{"compound": "zinc-blende GeSi", "system": "Ir substituting for Si, modeled as ordered, q = +1 defects at 1E20/cm³, 300 K, single-mode relaxation-time approximation, no phonon scattering by electrons or holes", "method": "HSE06 (partly with r2SCAN force constants) + T-matrix and Boltzmann transport", "remark": "the same calculation in r2SCAN missed its lab check on dopants that give free carriers; from a small supercell, whose images affect the defect strongly; the real, disordered material conducts heat much less well", "phonon frequency at 50% cumulative lattice thermal conductivity [THz]": 1.7, "phonon mean free path at 50% cumulative thermal conductivity [nm]": 120}
{"compound": "Ta4N5", "space_group": "I4/m", "system": "Ru interstitial", "method": "r2SCAN", "remark": "not checked against measurements", "E_sol(Ru) vs. bulk Ru [eV]": 3.59}
{"compound": "SiO2 (amorphous, surface OH: 4.1 nm⁻²)", "system": "band of the antisymmetric C-H stretch of CH3 bonded to C (2 modes per cell) at the reacting site after the step O-H* + (O)2Hf(NEtMe)2* → (O)3Hf(NEtMe)* + HNEtMe (earlier: Hf(NEtMe)4 binds at O-H and loses NEtMe as HNEtMe, then the grafted group loses NEtMe as HNEtMe to another O-H), 1.5 nm² supercell", "method": "rev-vdW-DF2", "remark": "one small patch, and a learned potential made the glass; the product may have lower forms", "avg. bond length (stretching bonds) [Å]": 1.101}
{"compound": "the aqueous cleavage of the Si-Si bond of SiF3-SiH2PH2 (a cluster model of phosphorus-doped silicon) by HF", "system": "3 further explicit waters, etchant at 1 mol/L, an alternative to the lowest path found, associative path", "method": "r2SCAN-D4/SMD//B3LYP-D4", "remark": "this method missed its lab check", "ΔG‡ at 25 °C (maximum rise in G from the reactants or any prior minimum) [kJ/mol]": 96.9}
{"compound": "Cd-doped InAlP2 (P-4m2, 1.4×10²¹ cm⁻³, 12.5% of In sites substituted)", "system": "periodically doped ordered alloy, neutral impurities, r2SCAN cell parameters from before doping, excluding SOC", "method": "HSE06 on r2SCAN geometries", "remark": "not checked against measurements", "energy of the conduction valley at 0.21 of the way from Γ to Z relative to the band edge in the undoped host [eV]": 0.135, "Δ energy of the conduction valley 0.21 of the way from Γ to Z above the CBM, doped vs. undoped [eV]": 0.005, "EC,R − E_CBM (undoped host) [eV]": 0.323, "doping-induced change in the R conduction-valley energy relative to the CBM [eV]": 0.022}
{"compound": "nitrided SiO2 on the (0001) and (000-1) faces of 4H-SiC", "system": "Si atom (bonded to 4 C at 1.87 to 1.96 Å; 2.5 Å from the defect's centre; 0.7 Å into the 4H-SiC from the interface at the Si face (0001) of 4H-SiC) at interstitial H (charge +1; 1.1 Å into the amorphous SiO2 from the interface at the Si face (0001) of 4H-SiC) in a stack", "method": "r2SCAN ΔSCF on HSE06 geometries", "remark": "atoms' shifts narrowly missed their lab check; one small model of the interface; the frozen core made Si's shifts 12% too large in test molecules", "shift in the silicon 2p core-electron binding energy from its mean inside the pristine 4H-SiC [eV]": 0.67}
{"compound": "(2×2)-O/Ru(0001), 0.25 ML in hcp hollow sites", "system": "band of the skeletal bend at N bonded to two C and two Ru (mixed with the motion of the slab's own bonds; the 3rd highest in wavenumber of 3 such; one mode per cell) at the reacting site after the step Ti(NMe2)4 → Ti(NMe2)3* + NMe2*, 1.0 nm² supercell", "method": "r2SCAN+rVV10", "remark": "the product may have lower forms", "contrib. of named motion to band [%]": 29}
{"compound": "F⁻-induced scission of the Si-Br bond of the halogen-etched Si model cluster Si(SiH3)3-Br in water", "system": "microsolvated with 1 extra H2O, 1 mol·L⁻¹ etchant, associative (via adduct)", "method": "ωB97M-V/SMD//B3LYP-D4", "remark": "this method missed its lab check; no saddle was found, so a constrained structure stands in for it; with so few waters the separated reactants lie too high, so the etchant seems too reactive", "electronic energy change from the separated reactants to the first transition state (forming the Si-F bond) [kJ/mol]": -26.6, "electronic energy change from the isolated reactants to transition state 2 (Si-Br bond dissociation) [kJ/mol]": -128.0}
{"compound": "TaP", "space_group": "I41md", "system": "unsupported (001) film with a thickness of 1.14 nm, made, asymmetric slab of 8 atomic layers, ordered H adlayer (9 atoms/nm²) on the Ta-terminated top surface, 300 K, transport along the lower-conductivity in-plane <100> direction", "method": "PBEsol + non-self-consistent spin-orbit coupling on rescaled r2SCAN geometries", "remark": "not checked against measurements", "width-normalised Sharvin conductance GSh/W [G₀/nm]": 4.51, "area-normalized ballistic conductance [×10¹⁵ S/m²]": 0.308, "ballistic conductance per unit area relative to bulk": 8.63, "fraction of bulk conductivity at the same constant scattering time": 5.98}
{"compound": "one In atom on free-standing pristine monolayer h-BN, at 2% biaxial tension", "method": "HSE06+rVV10 on r2SCAN+rVV10 geometries", "remark": "not checked against measurements", "ΔE‡ for passage through the sheet, relative to the landing site [eV]": 8.91}
{"compound": "the reaction Al(CH2CHCH2)(C2H5)* → Al(C2H5)* + CH2CHCH2* on Al-terminated Ni2Al3(10-11)", "method": "RPBE//rev-vdW-DF2", "remark": "the saddle has no imaginary mode on a rigid slab; the top lies below the separated reactants or products", "energy barrier for the surface reaction from the adsorbed initial state [eV]": -0.01}
{"compound": "diamond (C)", "system": "Si-vacancy complex, total magnetic moment 1 μB for q = +1 and 2 μB for q = 0", "method": "HSE06", "remark": "such barriers missed their lab check, and real ones can be far lower", "Marcus hole-capture barrier, q = 0 [eV]": 0.00}
{"compound": "diamond cubic Si", "space_group": "Fd-3m", "system": "Se on Si's site next to interstitial Ni, charge +1, spin 1/2, about Cs symmetry, nucleus: Se with 1 Ni at 2.43 Å and 4 Si at 2.46 to 2.68 Å, part of the defect, 2.49 Å from the atom with the most spin", "method": "DD-PBE0 on HSE06 geometries", "remark": "probably depends on the cell's size; the isotropic part lacks core polarization", "selenium-77 isotropic hfcc [MHz]": 1676, "⁷⁷Se dipolar hyperfine constant T (A∥ = A_iso + 2T) [MHz]": -5.61}
{"compound": "amorphous In-Ga-Zn oxide (In:Ga:Zn = 1:2:1)", "system": "Ga atom (bonded to 4 O; to 5 O without the defect; 3.40 Å from the defect) at interstitial H (charge -1; as H on metal; nearest metals In at 1.7 Å, Ga at 1.8 Å, Ga at 2.5 Å, Zn at 3.1 Å and Ga at 3.4 Å)", "method": "r2SCAN", "remark": "such values missed their lab check; a learned potential made the glass; usually not the lowest form at this charge; includes a lasting rearrangement of the glass", "C_Q(⁷¹Ga) [MHz]": 18.3, "asymmetry parameter of the nuclear quadrupole interaction": 0.82}
{"compound": "wurtzite AlN", "space_group": "P63mc", "system": "Ca on Al's site next to Mg on Al's site, charge +1, spin 3/2, about Cs symmetry, nucleus: Al with 4 N at 1.86 to 1.90 Å, 5.24 Å from the atom with the most spin, mean of 2 alike", "method": "r2SCAN on HSE06 geometries", "remark": "a state with opposed spins is lower; the ground state is unsure; the isotropic part lacks core polarization", "²⁷Al Fermi contact coupling A_iso [MHz]": -8.50, "²⁷Al dipolar hyperfine coupling b (A∥ = a_iso + 2b) [MHz]": 0.22}
{"compound": "gaseous P(vinyl)3", "system": "name: trivinylphosphine", "method": "binary-encounter-Bethe (BEB) theory on G0W0 levels//ωB97X-D3(BJ)", "remark": "not checked against measurements", "electron collisional ionisation rate coefficient in a Maxwellian plasma with kT_e = 2 eV [m³/s]": 7.5e-16, "electron collisional ionisation rate coefficient in a Maxwellian plasma with kT_e = 3 eV [m³/s]": 5.3e-15, "electron collisional ionisation rate coefficient in a Maxwellian plasma with kT_e = 5 eV [m³/s]": 3.1e-14, "electron collisional ionisation rate coefficient in a Maxwellian plasma with kT_e = 10 eV [m³/s]": 1.5e-13}
{"compound": "Hf", "space_group": "P63/mmc", "system": "B bound to a monovacancy, B at a site neighboring 6 Hf", "method": "PBEsol on rescaled r2SCAN geometries", "remark": "not checked against measurements; a site further from the vacancy may bind it more", "interstitial B–vacancy binding energy without zero-point correction (positive = attractive) [eV]": -0.05, "vacancy trap binding energy for the boron interstitial (attraction positive, r2SCAN ZPVE included) [eV]": -0.05}
{"compound": "pristine Rh(111)", "system": "band of the antisymmetric C-H stretch of CH3 bonded to N (2 modes per cell) at the reacting site before the step NMe2* + H* → HNMe2 (earlier: HNMe2 dissociates at a bond to H), 1.0 nm² supercell", "method": "rev-vdW-DF2", "remark": "not checked against measurements", "IIR per cell (E ⊥ surface) [km/mol]": 0.0}
{"compound": "amorphous In-Ga-Zn oxide (In:Ga:Zn = 3:1:2)", "system": "In atom (bonded to 6 O; 3.96 Å from the defect) at interstitial H (charge +1; as a hydroxyl; nearest metals In at 2.5 Å, Ga at 2.5 Å, In at 2.6 Å, In at 2.7 Å and Zn at 2.8 Å)", "method": "HSE06 on r2SCAN geometries", "remark": "such values missed their lab check, which had only other elements; a learned potential made the glass", "¹¹⁵In nuclear quadrupole coupling constant (C_Q) [MHz]": -279}
{"compound": "Al(N(CH3)2)3F adsorbate on the (110) face of RuAl terminated by aluminum and ruthenium", "method": "rev-vdW-DF2", "remark": "this method missed its lab check", "E_f [Al(s)/CH4(g)/NH3(g)/HF(g)/H2(g) references] [eV]": 0.76}
{"compound": "the reaction Mo((CH3)3CN)2(N(CH3)2)2* → Mo((CH3)3CN)2(CH3NCH2)(N(CH3)2)* + H* on Mo(110) precovered with 14.3 Si per nm²", "system": "1.75 nm² cell", "method": "harmonic transition-state theory on RPBE//rev-vdW-DF2", "remark": "an adsorbed state may be short-lived; the reactant is unbound in this method, so this means little", "log10 k_fwd (s⁻¹) at 200 °C": -4.9, "log10 k_fwd (s⁻¹) at 300 °C": -1.8, "log10 k_fwd (s⁻¹) at 400 °C": 0.5}
{"compound": "HfZrO4", "space_group": "Pc", "system": "complex of Y substituting for Zr and Mg substituting for Hf, -1 charge state, polar o-phase, Hf and Zr ordered on alternate (001) planes", "method": "r2SCAN", "Bader charge on a single O atom at 3.1 Å from the defect centre [e]": -1.35, "Bader charge on a single O atom at 3.3 Å from the defect centre [e]": -1.30, "Bader charge on a single O atom at 3.4 Å from the defect centre [e]": -1.33, "Bader charge on a single O atom at 3.6 Å from the defect centre [e]": -1.34, "Bader charge on a single O atom at 3.7 Å from the defect centre [e]": -1.36, "Bader charge on a single O atom at 3.8 Å from the defect centre [e]": -1.35}
{"compound": "amorphous In-Ga oxide (In:Ga = 1:1)", "system": "11 O atoms (those within 4 Å of the defect) at interstitial H (charge -1; as H on metal; nearest metals In at 1.8 Å, In at 2.1 Å, Ga at 2.7 Å, In at 3.2 Å and Ga at 3.4 Å)", "method": "r2SCAN", "remark": "not checked against measurements; a learned potential made the glass; usually not the lowest form at this charge; includes a lasting rearrangement of the glass; without the cell's charged background, about 0.2 eV higher per unit of positive charge", "mean O 1s ΔBE (initial state, same atoms, defective minus defect-free) [eV]": 0.14}
{"compound": "AuAl2", "space_group": "Fm-3m", "system": "free-standing 1.49 nm diameter [110] nanowire, 41 atoms per repeat, as Al27Au14, 300 K, current along the wire", "method": "r2SCAN", "remark": "not checked against measurements; partly reconstructed from the ideal cut", "G_ball (ΔEF = -0.2 eV) [G₀]": 11.0, "G_ball (ΔEF = -0.1 eV) [G₀]": 10.6, "G_ball (ΔEF = +0.1 eV) [G₀]": 11.8, "G_ball (ΔEF = +0.2 eV) [G₀]": 12.7}